- tetragonal In1 Se2 Tl1 in No. 122: DD-r²SCANH with spin-orbit coupling calculated band gap 2.41 eV; vs experiment: In1 Se2 Tl1 (I4/mcm): band gap 1.1 eV
- orthorhombic Li2 Se3 Si1(100) in No. 36, against: water: r²SCAN+rVV10 ionisation energy I at the semilocal level 5.85 eV, EA (semi-local DFT) 3.15 eV
- SrPr2Al2O7 in I4/mmm: r²SCAN+rVV10 (remark: 4f moments left out) net spin moment 0.00 Bohr magnetons per atom
- cubic C1 La3 Pb1(310) in No. 221: r²SCAN+rVV10 electron work function 2.58 eV